DFT results

beta-Nb2C (P-31m), Mg substituting for Nb, 1 in 18 by r²SCAN → ΔE_sub 2.14 eV
(100)-oriented Zn₂AuMg surface (I4̄m2), 6.1 Å film by r²SCAN → mean nearest-neighbor separation 2.719 Å, film thickness measured between the outermost atomic centers 4.556 Å, shortest nearest-neighbor distance 2.633 Å
(010)-oriented Al₅Co₆Ti surface (Cmmm), 6.0 Å film by HSE06 → computed band-gap energy 0.00 eV
antiperovskite SnSr₃O, silicon on the tin site, 1 in 7 by BEEF-vdW (remark: doubtful: it includes the strain energy of another functional's geometry) → ΔE_sub 1.09 eV
W₁₅Li (R3̄m), far pair by HSE06 (remark: doubtful: it includes the strain energy of another functional's geometry) → binding energy Eb of the defect pair (negative for attraction) 0.048 eV
CuBaAsS₄ (I4̄) by PET-OMat-S (machine-learned potential) → bulk modulus B0 29 GPa
(112̄0)-oriented CoMgK₂H₆ surface (P3̄m1), 11.5 Å film by LDA → vacuum work function 2.71 eV
La3RuSn (P21/m), (010) surface, 10.9 Å film by HISS → vacuum work function 2.04 eV
Cr2TiTa2C5 (R3m) by PBEsol+DMFT (remark: not the ground state) → largest local d moment surviving at long times in the paramagnet 1.478 μ_B, largest instantaneous d-electron local moment 2.324 μ_B
(111)-oriented PtMn₃ surface (Pm3̄m), 8.3 Å film by r²SCAN → DOS within ~0.2 eV of EF 1.166 states/eV per atom, spin polarization near EF 7.04 %, highest spin moment of any atom 3.456 μ_B
(110)-oriented Pd₅RuGeSi₂ surface (Amm2), 6.9 Å film by GGA-PBEsol → DOS within ~0.2 eV of EF 0.499 states/eV per atom
(101̄1)-oriented Ni₇Ti₆ surface (R3̄m), 12.1 Å film by LDA → vacuum work function 4.22 eV
MnRb₂F₄ (C2/m), bismuth on the manganese site, 1 in 4 by r²SCAN (remark: doubtful) → ΔE_sub 4.26 eV
AgCuMg₂K₂Se₄ (P1̄) by r²SCAN → E_f -1.07 eV/atom
BiZrHf (I4mm) by GGA-PBEsol (remark: without LO-TO splitting) → maximum zone-center phonon frequency (no LO-TO splitting) 168 cm-1
InRh₃Mg₂ (P4/mmm) by GGA-PBEsol → DOS within ~0.2 eV of EF 0.452 states/eV per atom, modulus of rigidity (Hill average) 71.26 GPa, E_VRH 183.1 GPa, C11 208.4 GPa, C12 108.9 GPa, C13 106.2 GPa